According to r²SCAN+rVV10, a metal-ferroelectric-metal stack of (001)-oriented P4mm KNbO₃ and Ir(001) electrodes at zero bias (17 cation planes thick, ending in NbO2, fcc Ir strained to fit the film, abrupt single-domain model, at the interface that the polarization points toward) (remark: not checked against measurements) has a 2D density of O(film)···Ir(electrode) close contacts of 12.7 per nm², a shortest distance from a film oxygen atom to an electrode iridium atom of 2.10 Å, an average O(film)–Ir(electrode) contact distance of 2.10 Å, a 2D density of Nb(film)···Ir(electrode) close contacts of 25.4 per nm², a shortest distance from a film niobium atom to an electrode iridium atom of 2.80 Å and an average Nb(film)–Ir(electrode) contact distance of 2.80 Å.